Computed values

Task: estimate the HSE06 result for a neutral vacant platinum site (VPt) (4-fold site) in SrPt4ZnSb in P-1 (simulation box of 42 atoms).
Answer: electronic DOS in a window of about ±0.4 eV centered on the Fermi energy 0.216 states/eV per atom

Task: estimate the PBEsol result for a neutral carbon interstitial (C(i)) in Ca2AgGa5 in P21/m (simulation box of 32 atoms).
Answer: electronic DOS in a window of about ±0.4 eV centered on the Fermi energy 0.318 states/eV per atom

Q: What does PBEsol give for O substituting for P (site 1 of 2) in MgPtP in Pmc21 (1 in 8)?
A: The electronic DOS in a window of about ±0.4 eV centered on the Fermi energy is 0.284 states/eV per atom.

Task: estimate the v2-sregTM result for Au5Ag4In3 in Cm (remark: doubtful).
Answer: electronic DOS in a window of about ±0.4 eV centered on the Fermi energy 0.265 states/eV per atom

Task: estimate the r2SCAN result for cubic CoSe2 in Pa-3.
Answer: electronic DOS in a window of about ±0.4 eV centered on the Fermi energy 0.738 states/eV per atom

Task: estimate the TM result for ScTiPd6 in P4/mmm (remark: doubtful).
Answer: electronic DOS in a window of about ±0.4 eV centered on the Fermi energy 0.577 states/eV per atom

Q: What does HSE06 give for copper on the iridium site (CuIr) (next to 8 Ir and 4 Ru) in RuIr3 in P4/mmm (1 of 24 replaced)?
A: The electronic DOS in a window of about ±0.4 eV centered on the Fermi energy is 0.702 states/eV per atom.

Task: estimate the SCAN result for Ta5Pd in Cmmm.
Answer: electronic DOS in a window of about ±0.4 eV centered on the Fermi energy 0.860 states/eV per atom

Q: What does BEEF-vdW give for nitrogen on the carbon site (NC) (next to 2 Tc and 4 U) in UTcC2 in Pnma (doped with 12.5% nitrogen)?
A: The electronic DOS in a window of about ±0.4 eV centered on the Fermi energy is 1.357 states/eV per atom.

Q: What does optPBE-vdW give for LaNiCu2 in P63/mmc?
A: The electronic DOS in a window of about ±0.4 eV centered on the Fermi energy is 0.747 states/eV per atom, the G_Hill is 20.97 GPa, the Hill Young's modulus EH is 57.97 GPa, the C11 is 123.3 GPa, the C12 is 85.79 GPa and the C13 is 51.90 GPa.

Q: What does HSE06 give for antimony on the tellurium site (SbTe) (next to 3 Pb and 3 Sn) in Pb3Sn2HgTe6 in P-1 (1 of 18 replaced)?
A: The electronic DOS in a window of about ±0.4 eV centered on the Fermi energy is 0.243 states/eV per atom.

Task: estimate the r2SCAN result for a neutral indium-on-hafnium antisite defect (InHf) (14-fold site) in Hf6PtIn2 in P-62m (simulation box of 27 atoms).
Answer: electronic DOS in a window of about ±0.4 eV centered on the Fermi energy 0.747 states/eV per atom

Task: estimate the HSE06 result for LaPt6Ga4 in P-6m2.
Answer: electronic DOS in a window of about ±0.4 eV centered on the Fermi energy 0.345 states/eV per atom

Q: What does N12-SX give for Ti2As in P31m?
A: The electronic DOS in a window of about ±0.4 eV centered on the Fermi energy is 0.674 states/eV per atom.

Q: What does LAK give for As substituting for Sn in Nb6IrSn in Pm-3 (1 in 4)?
A: The electronic DOS in a window of about ±0.4 eV centered on the Fermi energy is 0.929 states/eV per atom.

Task: estimate the PBEsol result for indium on the tin site (InSn) (site 1 of 2) in ordered Sn0.2Ge0.8 in Cm (1 of 6 replaced).
Answer: electronic DOS in a window of about ±0.4 eV centered on the Fermi energy 0.140 states/eV per atom

Task: estimate the r2SCAN result for ordered Hf3Te0.5S0.5 in I222.
Answer: electronic DOS in a window of about ±0.4 eV centered on the Fermi energy 0.666 states/eV per atom and ΔE_mix vs. I-4 Hf3Te and I-4 Hf3S 25.44 meV atom⁻¹

Task: estimate the r2SCAN result for zinc on the aluminum site (ZnAl) in Hf2AlGe4 in P-4m2 (doped with 12.5% zinc).
Answer: electronic DOS in a window of about ±0.4 eV centered on the Fermi energy 0.264 states/eV per atom

Q: What does rMS-RPBEl give for SrPdNiSb2 in P4/nmm?
A: The electronic DOS in a window of about ±0.4 eV centered on the Fermi energy is 0.535 states/eV per atom.

Task: estimate the r2SCAN result for Co6Pd2FeNi in Amm2.
Answer: electronic DOS in a window of about ±0.4 eV centered on the Fermi energy 0.801 states/eV per atom, spin polarization around the Fermi energy -66.34 % and maximum local spin moment 3.024 μ_B

Task: estimate the PBEsol result for Au substituting for Mg (next to 4 Ag and 4 Mg) in Mg2LaAg in F-43m (1 in 16).
Answer: electronic DOS in a window of about ±0.4 eV centered on the Fermi energy 0.591 states/eV per atom

Q: What does r2SCAN give for Bi substituting for Si (4-fold site) in Ca2MgCu4Si3 in P-4m2 (1 in 12)?
A: The electronic DOS in a window of about ±0.4 eV centered on the Fermi energy is 0.372 states/eV per atom.

Task: estimate the BEEF-vdW result for a neutral vacant nickel site (VNi) (site 1 of 4) in Mg3HfNi8 in Cm (simulation box of 36 atoms).
Answer: electronic DOS in a window of about ±0.4 eV centered on the Fermi energy 0.869 states/eV per atom

Task: estimate the HSE06+D3(BJ) result for HfTiSe2Te2 in P-3m1.
Answer: electronic DOS in a window of about ±0.4 eV centered on the Fermi energy 0.318 states/eV per atom

Task: estimate the PBEsol result for a neutral Y-on-Ru antisite in Y4RuIr2 in R-3m (28-atom cell).
Answer: electronic DOS in a window of about ±0.4 eV centered on the Fermi energy 0.583 states/eV per atom

Q: What does r2SCAN give for a neutral vacant silver site (VAg) in Sc6CoAg2 in Amm2 (simulation box of 27 atoms)?
A: The electronic DOS in a window of about ±0.4 eV centered on the Fermi energy is 1.337 states/eV per atom.

Task: estimate the HSE03 result for a neutral vacant lutetium site (VLu) (site 1 of 3) in Lu5Sn3O in Fmmm (simulation box of 36 atoms).
Answer: electronic DOS in a window of about ±0.4 eV centered on the Fermi energy 0.379 states/eV per atom

Task: estimate the PBEsol result for MnAl in Pm-3m.
Answer: electronic DOS in a window of about ±0.4 eV centered on the Fermi energy 0.989 states/eV per atom, spin polarization around the Fermi energy -75.92 % and maximum local spin moment 1.849 μ_B
In the lab, MnAl (τ, P4/mmm) shows an ordered moment of 1.94 μB (for Mn).

Task: estimate the r²SCAN+D3(BJ) result for Ag7In3 in P-1.
Answer: electronic DOS in a window of about ±0.4 eV centered on the Fermi energy 0.268 states/eV per atom

Task: estimate the PBEsol result for cobalt on the nickel site (CoNi) (12-fold site) in CeNi9Si2 in I41/amd (1 of 18 replaced).
Answer: electronic DOS in a window of about ±0.4 eV centered on the Fermi energy 1.148 states/eV per atom

Q: What does AM05 give for hafnium on the plutonium site (HfPu) (6-fold site) in Pu5Os3 in C2/c (1 of 20 replaced)?
A: The electronic DOS in a window of about ±0.4 eV centered on the Fermi energy is 2.813 states/eV per atom, the spin polarization around the Fermi energy is 74.84 %, the total magnetic moment per cell is 90.41 μ_B and the maximum local spin moment is 4.885 μ_B.

Task: estimate the PBEsol+U result for chlorine on the oxygen site (Cl(O)) in spinel Mg2VO4 (1 of 16 replaced).
Answer: electronic DOS in a window of about ±0.4 eV centered on the Fermi energy 0.150 states/eV per atom, spin polarization around the Fermi energy 100 %, total magnetic moment per cell 5 μ_B and maximum local spin moment 1.840 μ_B